Computed values

According to transition-state theory on optB88-vdW//r2SCAN+rVV10, the reaction MoO2(acac)2 → C10H13MoO6* + H* (by C-H scission, with the H going to the surface's N; MoO2(acac)2 = bis(acetylacetonato)dioxomolybdenum) on clean TiN(100) (10 Pa gas pressure, 1.78 nm² cell) (remark: r2SCAN+rVV10 missed its lab check on sticking probabilities; crowded by its periodic images; the adsorbed molecule has a nearly broken bond; with estimated vibrations) has a log10 k$_{fwd}$ (k$_{fwd}$ in s⁻¹, adsorbed reactant) at 250 °C of 1.4.

According to rev-vdW-DF2//r2SCAN+rVV10, the reaction Hf(NMe2)4 → C8H23HfN4* + H* (by C-H scission; Hf(NMe2)4 = tetrakis(dimethylamido)hafnium) at a full inhibitor layer of phenylphosphonic acid (bound by PhPO3H2 → PC6H6O3* + ½ H2; 2.0 per nm²), less one molecule per cell, on W(110) (clean surface) (in-plane cell area 1.48 nm²) (remark: not checked against measurements) has an E$_{TS}$ relative to the separated reactants of -1.69 eV, an activation energy from the adsorbed state of 0.29 eV, a transition-state destabilization by the inhibitor (positive if raised), inhibited minus uninhibited surface at their respective best sites of 1.35 eV and an adsorbed-product state energy with respect to the isolated reactants of -2.29 eV.

At the transition-state theory on optB88-vdW//r2SCAN+rVV10 level, the reaction Ir(MeCp)(chd) → Ir(chd)* + MeCp* (Ir(MeCp)(chd) = (1,3-cyclohexadiene)(methylcyclopentadienyl)iridium) on bare Ru(0001) (1.01 nm² cell, gas at 10 Pa) (remark: r2SCAN+rVV10 missed its lab check on sticking probabilities; a higher saddle may lie on the way; crowded by its periodic images; the adsorbed molecule has a nearly broken bond) shows an activation energy for reaction out of the adsorbed state from the Arrhenius equation at 250 °C of 0.19 eV and a log10 k$_{fwd}$ (k$_{fwd}$ in s⁻¹, adsorbed reactant) at 250 °C of 12.5.

According to transition-state theory on r2SCAN+rVV10, the reaction [C7H17NO2Si]H* + Ru(EtCp)2 → [C7H17NO2Si]Ru(EtCp)* + EtCpH (Ru(EtCp)2 = bis(ethylcyclopentadienyl)ruthenium) at a full inhibitor layer of (3-aminopropyl)triethoxysilane (bound by APTES + H* → SiC7H18NO2* + C2H6O; 0.7 per nm²) on amorphous SiO$_{2}$ with a methylated surface, used as a model of SiOCH, having 2.8 Si-CH$_{3}$ and 1.4 OH per square nanometer (10 Pa gas pressure, 1.45 nm² cell) (remark: not checked against measurements; an unconfirmed saddle; one patch of a glass that a learned potential made; the separated products may be too high; the slab may have a lower form; with estimated vibrations) has a log10 of the net turnover frequency in s⁻¹ at 150 °C, neglecting competing reactions of -22.3, a log10 of the net turnover frequency in s⁻¹ at 250 °C, neglecting competing reactions of -17.2 and a log10 of the net turnover frequency in s⁻¹ at 350 °C, neglecting competing reactions of -13.8.